cubic VK3Se4 (space group I-43m) | PBE | net spin moment: 0.00 μB/atom
trigonal SnK2As2S6 (space group P-3) | PBE | net spin moment: 0.00 μB/atom
NaHgBi (space group P63/mmc) | r²SCAN | net spin moment: 0.00 μB/atom
orthorhombic CoSe2 (space group Pnnm) | r²SCAN | net spin moment: 0.33 μB/atom
rhombohedral SnNi3SbS2 (space group R-3m) | r²SCAN | net spin moment: 0.00 μB/atom
trigonal AlCuP2Se6 (space group P31c) | r2SCAN+rVV10 | net spin moment: 0.00 μB/atom
CsCd2Se3 (space group P21) | r2SCAN+rVV10 | net spin moment: 0.00 μB/atom
UTi2Ta2N5 (space group R-3m) | r²SCAN | net spin moment: 0.00 μB/atom
monoclinic Sn3TlAuCs4 (space group Cc) | r²SCAN | net spin moment: 0.00 μB/atom
orthorhombic Ca3B2N4 (space group Immm) | r2SCANh | net spin moment: 0.00 μB/atom
monoclinic Mn9O10 (space group P2) | r2SCAN+U | net spin moment: 0.00 μB/atom
hexagonal Mn2OCN2 (space group P-6m2) | r²SCAN | net spin moment: 0.00 μB/atom
YNiSi (space group P4/nmm) | r²SCAN | net spin moment: 0.00 μB/atom
rhombohedral GaTeI (space group R3m) | r²SCAN | net spin moment: 0.00 μB/atom
CrO(SO4) (space group P-1) | r2SCAN+U | net spin moment: 0.29 μB/atom
rhombohedral Ni3N (nickel nitride) (space group R-3c) | r²SCAN | net spin moment: 0.00 μB/atom
orthorhombic V2TiCl6 (space group Pnn2) | r2SCAN+U+rVV10 (remark: the magnetic order is undecided) | net spin moment: 0.44 μB/atom
ErMg2 (space group I4/mmm) | PBE (remark: 4f moments left out) | net spin moment: 0.00 μB/atom
hexagonal Ni3Sc3As2P (space group P-62m) | PBE | net spin moment: 0.00 μB/atom
orthorhombic RhTaSi (space group Pnma) | PBE | net spin moment: 0.00 μB/atom
monoclinic MgNa2SiO4 (space group Pc) | r²SCAN | net spin moment: 0.00 μB/atom
Sr3Os2Tc2O12 (space group Pm) | r²SCAN | net spin moment: 0.00 μB/atom
triclinic NiNa2IO6 (space group P1) | r2SCAN+U (remark: the magnetic order is undecided) | net spin moment: 0.10 μB/atom
orthorhombic CrFeLi2O4 (space group Imma) | PBE | net spin moment: 0.00 μB/atom